RPBE//rev-vdW-DF2 run on reaction HfCp2NCl* + H* → HfCp2N* + HCl* on Hf/N-terminated HfN(100) (remark: a much lower path may exist; only an estimate, as no saddle converged; a reactant or product has no intact minimum) finished: E_TS − E_IS, with the reactants adsorbed separately as the initial state = 3.58 eV
r2SCAN+rVV10//rev-vdW-DF2 run on the reaction CHCHCCCHCHCC* + O* → CCHCCCHCHCC* + OH* on Rh(100) (remark: the same calculation in rev-vdW-DF2 missed its lab check) finished: E_TS − E_IS, with the reactants adsorbed separately as the initial state = 1.36 eV
RPBE//rev-vdW-DF2 run on reaction MoCp2Cl2* + Al(CH3)3* → MoCp2Cl* + Al(CH3)3Cl* on Mo(110) (remark: the barrier may be far too high, as the path may not begin at the reactant's lowest pose; only an estimate, as no saddle converged) finished: E_TS − E_IS, with the reactants adsorbed separately as the initial state = 0.58 eV